Simulation summary

DFT-LDA run on Zn2SnSe4 (#121) finished: bulk modulus = 41 GPa
HSE12s run on CoCuTi2 (#44), on the lattice of CoCuAl2 (remark: doubtful: it relaxed to a cell whose proportions differ from the given one's by over 8%) finished: density of states within about 0.2 eV of the Fermi level = 0.558 states/eV per atom, mean Fermi velocity = 3.423 10⁵ m/s
r2SCAN meta-GGA run on BaPbWO6 (P312) finished: calculated band gap = 1.75 eV
PET-OMAD-S (machine-learned potential) run on ZrAg2Ga (I4/mmm) (remark: without LO-TO splitting) finished: top optical phonon = 193 cm⁻¹
optB86b-vdW run on Cu2SiSe3 (#44), at 2 GPa finished: density of states within about 0.2 eV of the Fermi level = 0.104 states/eV per atom
PBEsol+D4 run on NaBrCl2 (P63/mmc) finished: volume = 29.0 Å³ per atom
DFT-LDA run on InAlO3 (#11) finished: mean electron mass = 0.33 electron masses
DFT (PBEsol) run on Hf2CN (#58) finished: volume = 11.9 Å³ per atom
HSE06 hybrid DFT run on Ba4Sr2Te5S (#8) finished: mean distance from S to its 6 nearest neighbours = 3.256 Å, mean distance from Te to its 6 nearest neighbours = 3.445 Å
BEEF-vdW run on Y4VP2Se (P2/m) finished: net moment = 0.49 μB per atom
HSE06 hybrid DFT run on Ca2Au2AsBi (P3m1) finished: energy of formation = -0.79 eV per atom
DFT (PBEsol) run on Ta5MoCN5 (#156) finished: density of states within about 0.4 eV of the Fermi level = 0.241 states/eV per atom, shear modulus (Hill average) = 232.4 GPa, Young's modulus (Hill average) = 571.7 GPa, elastic constant C11 = 649.5 GPa, elastic constant C12 = 203.8 GPa, elastic constant C13 = 162.5 GPa
MACE-MPA-0 (machine-learned potential) run on NiSi2 (Fm-3m), +2% uniaxial strain along [110] finished: lowest optical phonon at the zone centre (negative if imaginary) = 250.8 cm⁻¹
r2SCAN meta-GGA run on SnGe2 (#164), -0.5% biaxial strain in the (0001) plane finished: lattice constant a = 4.212 Å, lattice constant c = 10.40 Å, density = 5.489 g/cm³, mean distance to the nearest neighbour = 2.509 Å, shortest distance from Ge to its first shell of neighbours = 2.459 Å, longest distance from Ge to its first shell of neighbours = 2.609 Å
DFT (PBEsol) run on TiAu3In2 (#123) finished: net moment = 0.14 μB per atom
TASK run on InAlSb2 (#160) finished: calculated smallest direct gap = 1.377 eV